compound & case & functional & remark & N vibrational frequency (frozen host, lowest of three modes) [1/cm] & vibrational wavenumber of N in the frozen host (intermediate of three modes) [1/cm] & ω$_{max}$ of the three N vibrational modes in the frozen-host approximation [1/cm] \\
\hline
one nitrogen atom introduced into the amorphous Ta$_{50}$Si$_{20}$N$_{30}$ structure & one supercell, lowest-energy site, Ta at 2.08, 2.09, 2.12, 2.14 and 2.15 Å & r2SCAN & a learned potential made the glass & 480 & 587 & 642 \\